We ran DFT (PBEsol) on NiRuGe2 in Pmn21 (remark: doubtful: it includes the strain energy of another functional's geometry) and found that its formation energy from the elements is -0.3 eV per atom.
When GaYN2 in P-4m2 (+1.5% uniaxial strain along [001], other dimensions held) is calculated with DFT (PBE), the reciprocal of the direction-averaged inverse hole effective mass is 1.518 mₑ, the energy relative to the unstrained structure is 1.595 meV atom⁻¹ and the applied uniaxial stress (σ > 0 for tension) is 2.409 GPa.
We ran DFT (PBEsol) on HfRbCsI6 in F-43m and found that its formation energy from the elements is -1.5 eV per atom.
When ZnHgS2 in P3m1 (at 3 GPa) is calculated with DFT (PBEsol), the cell parameter a is 3.883 Å, the lattice parameter c is 6.522 Å, the theoretical density is 6.436 g/cm3, the mean nearest-neighbor separation is 2.344 Å, the minimum first-shell distance around S is 2.282 Å and the longest S bond length in the first coordination shell is 2.493 Å.